Simulation summary

compound & space group & system & functional & remark & result \\
\hline
Sr$_{2}$CaF$_{6}$ & Immm, orthorhombic & +3.6% biaxial strain in the (001) plane & PBE+D3 & - & E$_{strain}$ 15.69 meV/atom; half-trace of the in-plane stress tensor (compression negative) 4.337 GPa \\
InF$_{3}$ (indium trifluoride) & Pm-3m, cubic & -3.6% biaxial strain in the (001) plane, other dimensions held & DFT-r2SCAN & - & E$_{strain}$ 46.28 meV/atom; half-trace of the in-plane stress tensor (compression negative) -12.06 GPa \\
CoPt$_{2}$Ni & Cm, monoclinic & -1.5% uniaxial strain along [100], other dimensions held & PET-OMat-S (machine-learned potential) & - & E$_{strain}$ 3.160 meV/atom; σ (uniaxial, tension positive) -5.105 GPa \\
BC2P & P2221 & -1.2% uniaxial strain along [100] & SevenNet-0 (machine-learned potential) & doubtful: it relaxed to a cell whose proportions differ from the given one's by over 8% & E$_{strain}$ 0.948 meV/atom; σ (uniaxial, tension positive) -3.098 GPa \\
ordered MoS$_{1.25}$Te$_{0.75}$ & Pm, monoclinic & +3% uniaxial strain along [010] & PET-MAD-S 1.6+D3(BJ) (machine-learned potential) & - & E$_{strain}$ 8.976 meV/atom; σ (uniaxial, tension positive) 4.598 GPa \\
MoNbN2 & P-6m2 & +0.8% uniaxial strain along [0001] & PET-OMat-S (machine-learned potential) & - & E$_{strain}$ 0.794 meV/atom; σ (uniaxial, tension positive) 3.056 GPa \\
anatase TiO2 & I41/amd & +2% uniaxial strain along [001] & DFT-PBE & - & E$_{strain}$ 1.315 meV/atom; σ (uniaxial, tension positive) 2.042 GPa \\
ice VIII (dihydrogen monoxide) & - & -0.5% biaxial strain in the (001) plane & CHGNet 0.3.0+D3(BJ) (machine-learned potential) & - & E$_{strain}$ 0.069 meV/atom; half-trace of the in-plane stress tensor (compression negative) -0.343 GPa \\
YGaAl$_{2}$N$_{4}$ & P3m1, trigonal & -1% uniaxial strain along [0001] & PET-OMat-S+D3(BJ) (machine-learned potential) & - & E$_{strain}$ 1.042 meV/atom; σ (uniaxial, tension positive) -2.403 GPa \\
Pb6O & P-31c & -2% biaxial strain in the (0001) plane & DFT-PBEsol & doubtful & E$_{strain}$ 3.909 meV/atom \\
Zr4TaNbMo2N8 & Fmm2 & +2% biaxial strain in the (001) plane & PET-MAD-S 1.6 (machine-learned potential) & - & E$_{strain}$ 15.07 meV/atom; half-trace of the in-plane stress tensor (compression negative) 10.76 GPa \\
Sn$_{3}$GeSi$_{2}$N$_{8}$ & Pm, monoclinic & +0.75% biaxial strain in the (100) plane & DFT-PBEsol & - & E$_{strain}$ 1.188 meV/atom; half-trace of the in-plane stress tensor (compression negative) 2.030 GPa \\
RbMg4ScAs4 & P2/m & +2% biaxial strain in the (001) plane & PET-OMat-S (machine-learned potential) & - & E$_{strain}$ 5.449 meV/atom; half-trace of the in-plane stress tensor (compression negative) 1.742 GPa \\
ZrCl$_{4}$ (zirconium chloride) & P2/c, monoclinic & -2.4% biaxial strain in the (010) plane & PET-MAD-S 1.6+D3(BJ) (machine-learned potential) & - & E$_{strain}$ 3.472 meV/atom; half-trace of the in-plane stress tensor (compression negative) -0.873 GPa \\
LuGaO$_{3}$ & P6$_{3}$/mmc, hexagonal & -2.4% biaxial strain in the (11-20) plane, other dimensions held & DFT-PBE & doubtful & E$_{strain}$ 18.51 meV/atom \\
ordered Hg$_{0.5}$Zn$_{0.5}$S & P3m1, trigonal & +3% biaxial strain in the (11-20) plane & DFT-r2SCAN & - & E$_{strain}$ 13.81 meV/atom; half-trace of the in-plane stress tensor (compression negative) 3.236 GPa \\
Cu$_{2}$In$_{2}$SSe$_{3}$ & C2, monoclinic & +3% biaxial strain in the (100) plane & PET-MAD-S 1.6 (machine-learned potential) & - & E$_{strain}$ 7.074 meV/atom; half-trace of the in-plane stress tensor (compression negative) 1.523 GPa \\
Sr2HfTiO6 & Amm2 & -0.8% biaxial strain in the (001) plane & MACE-MPA-0+D3(BJ) (machine-learned potential) & - & E$_{strain}$ 1.716 meV/atom; half-trace of the in-plane stress tensor (compression negative) -2.650 GPa \\
ScTe$_{2}$Sb$_{3}$Se & R3m, rhombohedral & -3% biaxial strain in the (10-10) plane & PET-OMat-S (machine-learned potential) & - & E$_{strain}$ 6.233 meV/atom; half-trace of the in-plane stress tensor (compression negative) -1.086 GPa \\
ordered Hf$_{0.25}$Zr$_{0.75}$C & C2/m, monoclinic & +1.5% biaxial strain in the (010) plane & SevenNet-l3i5 (machine-learned potential) & - & E$_{strain}$ 8.398 meV/atom; half-trace of the in-plane stress tensor (compression negative) 6.727 GPa \\
HfSn$_{2}$ & P6$_{2}$22, hexagonal & +2.4% biaxial strain in the (0001) plane & PET-OMat-S (machine-learned potential) & - & E$_{strain}$ 10.95 meV/atom; half-trace of the in-plane stress tensor (compression negative) 2.983 GPa \\
TiCrCo4 & F-43m & -2.25% biaxial strain in the (001) plane & MACE-MPA-0 (machine-learned potential) & - & E$_{strain}$ 10.35 meV/atom; half-trace of the in-plane stress tensor (compression negative) -6.166 GPa \\
ordered InP$_{0.2}$As$_{0.8}$ & Cm, monoclinic & -4.5% biaxial strain in the (001) plane & DFT-PBEsol & - & E$_{strain}$ 34.42 meV/atom; half-trace of the in-plane stress tensor (compression negative) -4.548 GPa \\
Hf$_{3}$ZrC$_{2}$N$_{2}$ & Pm, monoclinic & +1% uniaxial strain along [001], other dimensions held & MACE-MPA-0 (machine-learned potential) & - & E$_{strain}$ 1.902 meV/atom; σ (uniaxial, tension positive) 4.977 GPa \\